Simulation summary

formula; symmetry; case; theory; remark; result
CaRu2Ga3; Cmcm; (110) surface, 12.1 Å film; r2SCAN+SOC; doubtful: it includes the strain energy of another functional's geometry; surface energy 1.42 J/m²
lanthanum silver silicide La2AgSi2; P4/mbm, no. 127; -; DFT-LDA; -; density of states within about 0.4 eV of the Fermi level 0.597 states/eV per atom
MgCr4S8; R-3m; Ti substituting for Cr (site 2 of 2), 1 in 8; DFT (PBEsol); -; substitution energy -2.25 eV
iron arsenide Fe5As; Cmmm, no. 65; -; r2SCAN+SOC; -; net magnetic moment 2.09 μB per atom